Simulation summary

* RaFeN3 (Cmcm): r2SCAN shifted to the HSE06 gap computed absorption onset relative to the band gap 0.13 eV, direct-transition absorption onset at α = 10 × 10⁴ cm⁻¹ 2.37 eV, α at 589 nm (direct transitions only) 5.7 per μm, limiting efficiency of a 0.5-micrometre-thick solar cell based on the direct absorption spectrum 23.0 %
* Sr2Am(PO4)2 (R-3m): r2SCAN shifted to the HSE06 gap computed absorption onset relative to the band gap 0.65 eV, direct-transition absorption onset at α = 10 × 10⁴ cm⁻¹ 3.75 eV, α at 589 nm (direct transitions only) 0.00 per μm, limiting efficiency of a 0.5-micrometre-thick solar cell based on the direct absorption spectrum 7.0 %